compound  space group  case  method  remark  substitution energy [eV]
Mg2Au3Ag3  Immm  Ni substituting for Au (14-fold site), 1 in 12  BEEF-vdW  doubtful: it includes the strain energy of another functional's geometry  0.89
CoAl₆Si₂  P31m, no. 157  Si-site Ni, 1 out of 12  rMS-RPBEl  doubtful: it includes the strain energy of another functional's geometry  -1.33